Computed values

| Crystal | Symmetry | System | Theory | Electronic dielectric constant with a scissor shift to the HSE06 band gap | Static dielectric constant ε<sub>0</sub> with a scissor correction to the HSE06 gap |
|---|---|---|---|---|---|
| orthorhombic InS | No. 58 | - | PBEsol, with the gap widened to HSE06's | 8.5 | 16.0 |
| Cd<sub>2</sub>SnSe<sub>4</sub> | No. 82 | - | PBEsol, with the gap widened to HSE06's | 7.0 | 10.4 |
| Ga2AlN3 | Cmc21 | carriers: holes | PBEsol, with the gap widened to HSE06's | 4.7 | 9.2 |
| chalcopyrite BeSiAs<sub>2</sub> | No. 122 | - | PBEsol, with the gap widened to HSE06's | 9.5 | 10.5 |